DFT results

| crystal | symmetry | theory | volume per atom [Å^3/atom] |
|---|---|---|---|
| Zr2InGa | P4/mmm | MS2 | 19.9 |